## BaIrGe (P4/nmm), (100) surface, 8.4 Å film
r²SCAN+SOC results
remark: doubtful: it includes the strain energy of another functional's geometry
surface energy γ: 0.78 J/m^2

## zinc-blende beryllium selenide, cobalt replacing beryllium, 1/16 substitution
PBEsol results
net magnetic moment of the simulation cell (spin only): 3.001 μ_B
largest local spin magnetic moment μ_spin: 2.121 μ_B

## Cu2SiSeTe2 (Cmc2_1, no. 36), (010) face, 3.5 Å thick layer
r²SCAN results
surface energy γ: 0.26 J/m^2

## MnFe4Co (P3m1, no. 156)
PBEsol results
lowest optical phonon frequency at Γ (imaginary shown as negative): 108.9 1/cm

## barium cobaltite (Cmcm, no. 63), (100) face, 5.7 Å thick layer
PBEsol results
N(E) within ~0.2 eV of EF: 0.818 states/eV per atom
spin polarization near the Fermi level: -39.73 %
largest local spin magnetic moment μ_spin: 1.415 μ_B

## CuZnBi (Cmcm), sheet, 1 layer
PET-OMAD-S (machine-learned potential) results
remark: doubtful: it includes the strain energy of another functional's geometry
E_f: 0.03 eV atom⁻¹

## TiTaMoRu (F-43m)
r²SCAN+D3(BJ)-ATM results
N(E) within ~0.4 eV of EF: 0.652 states/eV per atom

## SnGe5 (P3m1, no. 156), neutral tin on the germanium site (site 5 of 10), 48-atom cell, Sn-rich growth conditions
r²SCAN results
formation energy: 0.21 eV